DFT results

According to DFT-r2SCAN, the Sc5Ir4Pd(110) surface (P4/mmm, #123) (8.9 Å film) has a surface energy γ of 1.9 J m-2. According to r2SCAN+rVV10, the BaCuAlSi2(100) surface (I-4m2, #119) (4.3 Å film) has a density of states within about 0.2 eV of the Fermi energy of 0.479 states/eV per atom.